Calculated properties

| Crystal | Space group | Method | Remark | Result |
|---|---|---|---|---|
| CuCaSrO2Br2 | I4mm, tetragonal | HSE | - | theoretical band gap 2.9 eV |
| CsK2HoP2O8 | P-3m1, trigonal | HSE | 4f levels left out | theoretical least direct gap 6.95 eV |
| Ni2NdAs2 | P4/nmm, tetragonal | r²SCAN | - | shear modulus 58.0 GPa; Young's modulus 151 GPa; Poisson ratio 0.30; density 8.27 g/cm³; hydrostatic bulk modulus 129 GPa; universal anisotropy index 0.13 |
| Gd3AlCrS7 | P1 | r²SCAN | - | bulk over shear modulus 1.91; longitudinal sound speed 4.63 km/s; transverse sound speed 2.57 km/s; mean sound speed 2.86 km/s; Debye temperature 309 K; minimum lattice thermal conductivity 0.71 W/(m K) |
| NaBaBO3 | C2/m | GW (G0W0 from r2SCAN) | - | theoretical band gap 6.7 eV |
| NpBa2S6 | P4_2/nmc, tetragonal | HSE | - | theoretical least direct gap 2.26 eV |
| Ag2CdSnSe4 | Pm | r2SCAN+rVV10 | - | states at Fermi level with spin-orbit coupling 0.04 per eV per atom |
| SnV4C2Se | P-6m2, hexagonal | r²SCAN | metallic, and in good metals electrons carry most of the heat | electronic thermal conductivity by Wiedemann Franz at 300 K 15 W/(m K); bulk over shear modulus 1.80; longitudinal sound speed 6.26 km/s; transverse sound speed 3.53 km/s; mean sound speed 3.93 km/s; Debye temperature 499 K; minimum lattice thermal conductivity 1.3 W/(m K) |